Simulation summary

Within PBEsol on HSE06 geometries, a nitrogen–titanium defect pair (N<sub>O</sub>–Ti<sub>Zr</sub>) in baddeleyite (zirconium(IV) oxide) (charge 0, spin 1/2, on the O site with 3 Zr at a mean 2.09 Å, about C1 symmetry, nucleus: Zr with 6 O at 2.05 to 2.25 Å and 1 N at 2.18 Å, 2.18 Å from the atom with the most spin) (remark: not checked against measurements; this charge is never the stable one) is found to have a C<sub>Q</sub>(⁹¹Zr) of -25.5 MHz. Within r²SCAN+rVV10, the band of the Si-O stretch of OH bonded to Si (mixed with the bend of OH bonded to Si; motion of the slab's own bonds; 8 modes per cell) at the reacting site before the step O-H* + HfBr4 → O-HfBr3* + HBr on hydroxylated α-cristobalite SiO<sub>2</sub>(101) (single silanols, 4.9 OH/nm²) (A<sub>cell</sub> = 1.6 nm²) (remark: not checked against measurements) is found to have an infrared band strength per cell for out-of-plane polarisation of 620 km/mol. Within PW6B95-D3(BJ)//ωB97X-D3(BJ), the gas-phase ligand-exchange reaction Co(CH<sub>2</sub>CHCH<sub>2</sub>)(CO)<sub>3</sub> + AlI<sub>3</sub> → CoI(CO)<sub>3</sub> + Al(CH<sub>2</sub>CHCH<sub>2</sub>)I<sub>2</sub> (remark: not checked against measurements) is found to have a TS enthalpy at 298 K relative to separated reactants (singlet pathway, step 1 of 2) of 2.2 kJ/mol. A Ga atom (bonded to 4 O; 2.62 Å from the defect) at interstitial H (charge +1; as a hydroxyl; nearest metals Zn at 2.4 Å, Zn at 2.4 Å, Zn at 2.4 Å, Ga at 2.6 Å and Zn at 2.8 Å) in a-Ga-Zn-O (cation ratio Ga:Zn = 1:2) was studied in DFT-r2SCAN (remark: such values missed their lab check; a learned potential made the glass; includes a lasting rearrangement of the glass), where its NQCC C_Q for Ga-71 equals 9.7 MHz and its quadrupole asymmetry parameter η equals 0.47. Within r²SCAN+rVV10, polar o-ZrO<sub>2</sub> co-doped with cation-site Sc (6.25%) and anion-site H (3.12%) (σ = 0, single SQS configuration, Zr<sub>30</sub>Sc<sub>2</sub>O<sub>62</sub>H<sub>2</sub>) is found to have a mean net Bader charge of Sc of 2.11 e, a mean net Bader charge of Zr of 2.68 e, a mean net Bader charge of O of -1.35 e and a mean net Bader charge of H of -0.65 e. An O atom (bonded to 1 In and 2 Ga; 3.69 Å from the defect) at interstitial H (charge -1; as a hydroxyl; nearest metals Ga at 2.5 Å, Ga at 2.5 Å, Ga at 2.6 Å, Ga at 2.6 Å and Ga at 2.9 Å) in a-In-Ga-O (cation ratio In:Ga = 1:5) was studied in DFT-r2SCAN (remark: not checked against measurements; a learned potential made the glass; metals trap two of the electrons, and in HSE06 such forms are almost never as stable as charge +1; includes a lasting rearrangement of the glass; without the cell's charged background, about 0.2 eV higher per unit of positive charge; with the core hole its sign may differ), where its ΔE<sub>B</sub>(O 1s, initial state) with respect to the pristine-film O average equals -0.04 eV and its defect-induced initial-state shift in the O 1s binding energy of the same atom equals -0.03 eV. the gas-phase oxidative addition MoHCp(CO)2 + HCl → MoH2CpCl(CO)2 was studied in ωB97X-D3(BJ), where its Mo Hirshfeld charge (first reactant) equals 0.36 e, its Cl–H bond length (reacting bond, second reactant) equals 1.28 angstrom, its Mayer bond index for the Cl-H bond that reacts in the second reactant equals 0.99 and its charge on the chlorine centre in the second reactant by Hirshfeld partitioning equals -0.13 e. gaseous Zr(OMe)4(NCMe) (name: (acetonitrile)tetramethoxozirconium) was studied in binary-encounter-Bethe (BEB) theory on Hartree-Fock orbitals with an ωB97M-V threshold (remark: not checked against measurements), where its total electron impact ionisation cross-section at 10 eV equals 0.264 Å², its total electron impact ionisation cross-section at 12 eV equals 1.03 Å², its total electron impact ionisation cross-section at 15 eV equals 3.18 Å², its total electron impact ionisation cross-section at 20 eV equals 8.45 Å², its total electron impact ionisation cross-section at 30 eV equals 17.2 Å² and its total electron impact ionisation cross-section at 50 eV equals 25.2 Å². Within r²SCAN with semicore states, an O atom (bonded to 2 In and 1 Ga at 1.82 to 2.15 Å) in amorphous In-Ga oxide (In:Ga = 3:1) (defect-free, quenched sample 6) (remark: such values missed their lab check; a learned potential made the glass) is found to have a nuclear quadrupole coupling constant C_Q of ¹⁷O of 5.48 MHz. Within DFT-HSE06, platinum substituting for titanium in rutile (titanium(IV) oxide) (charge +2, spin 1, about C1 symmetry, nucleus: O with 3 Ti at 1.91 to 2.00 Å, 2.77 Å from the atom with the most spin, mean of 2 alike) is found to have a ¹⁷O A<sub>iso</sub> of -1.15 MHz, an A<sub>dip</sub>(¹⁷O) (A∥ = A<sub>iso</sub> + 2A_dip) of -1.45 MHz, a Voronoi spin population of the atom of 0.015 electrons and a p-orbital spin population in the atom's PAW sphere of 0.014 electrons. Within vdW-DF2, methanol adsorbed on clean Au(111) (non-dissociative adsorption, θ = 0.86 nm⁻²) (remark: the same calculation in r2SCAN+rVV10 missed its lab check; the real surface's reconstruction is left out) is found to have an adsorption energy, negative when adsorption is favourable of -0.32 eV. Within HSE06-D3(BJ)//r²SCAN+rVV10 with a CCSD(T) cluster correction, the etch step (*N)2(*NH)SiCl + HF(g) + H2O(g) → (*N)2(*NH)SiF + HCl(g) + H2O(g) (HF replacing Cl, with H2O as the proton's relay) on β-Si<sub>3</sub>N<sub>4</sub>(0001) slab covered with 6.0 Cl/nm² and 6.0 NH/nm² (1.50 nm² slab model) (remark: not checked against measurements) is found to have a coadsorption energy E<sub>coads</sub> of both reactant molecules (negative = bound) of -0.55 eV, an E(separated products) − E(separated reactants) of -0.56 eV, an energy change on forming the adsorbed products from the separated reactants of -1.13 eV and a desorption energy E<sub>des</sub> of both gas-phase products of 0.57 eV. Ge on Ga's site next to interstitial N in wurtzite GaN (P63mc) (net spin 1 μB at charge +1 and 0 μB at charge 0) was studied in r²SCAN + one-dimensional multiphonon theory with HSE06 coupling (remark: the carrier changes its orbital on the way; from an extrapolated curve; such values missed their lab check badly, and real capture can be far faster), where its direct multiphonon hole capture cross-section at 300 K, charge state 0 equals 1.8e-16 cm². An O atom (bonded to 3 In and 1 Ga at 1.87 to 2.30 Å) in a-In–Ga–Zn–O with cation ratio In:Ga:Zn = 3:2:1 (sample 4, generated by quenching, no defect introduced) was studied in r²SCAN with semicore states (remark: such values missed their lab check; a learned potential made the glass), where its nuclear quadrupole coupling constant C_Q of ¹⁷O equals 2.62 MHz. loss of one H from BH<sub>2</sub>OC(CH<sub>3</sub>)(CHC(CH<sub>3</sub>)(O))* to form BHOC(CH<sub>3</sub>)(CHC(CH<sub>3</sub>)(O))* and H* on ruthenium (0001) was studied in RPBE//rev-vdW-DF2 (remark: a lower, chelated state may have been missed; the top lies below the separated reactants or products), where its E<sub>a</sub> from the adsorbed reactant equals -0.01 eV. Sodium on a lattice site in cubic diamond (carbon) (charge -2, spin 1/2, about C3v symmetry, nucleus: C with 4 C at 1.52 to 1.54 Å, 3.63 Å from the atom with the most spin, mean of 3 alike) was studied in r²SCAN on HSE06 geometries (remark: in a test radical the isotropic part was over 25% off the all-electron value), where its A<sub>iso</sub>(¹³C) equals 12.1 MHz and its ¹³C anisotropic hyperfine parameter b (A∥ = a + 2b) equals 1.82 MHz.